Simulation summary

crystal	symmetry	case	method	remark	result
monoclinic AuAsSe	P2$_{1}$/m	P = 4.5 GPa	DFT (r2SCAN)	doubtful	density of states within about 0.2 eV of the Fermi level 0.352 states/eV per atom
Ta5Mn4Ni	P4/mmm	at 4 GPa	DFT (r2SCAN)	-	change in volume -1.559 %
monoclinic Ca$_{2}$Pt$_{2}$In	C2/c	biaxially strained by +1% in the (100) plane	SevenNet-0 (machine-learned potential)	-	energy relative to the unstrained cell 0.845 meV/atom; mean in-plane stress, positive in tension 0.562 GPa
monoclinic ordered Cd$_{0.2}$Zn$_{0.8}$Se$_{0.6}$Te$_{0.4}$	Cm	-	hybrid DFT (HSE06)	-	computed band gap 1.64 eV